First-principles data

Q: What does DFT-r2SCAN give for an O atom (bonded to 3 In and 1 Ga; 3.47 Å from the defect) at interstitial H (charge +1; as a hydroxyl; nearest metals Ga at 2.3 Å, In at 2.6 Å, Ga at 2.6 Å, Zn at 2.7 Å and Ga at 2.9 Å) in non-crystalline InGaZnO₄ (remark: such values missed their lab check; a learned potential made the glass)?
A: The C_Q (e²qQ/h) of ¹⁷O is -1.68 MHz and the asymmetry ηQ of the quadrupole coupling tensor is 0.83.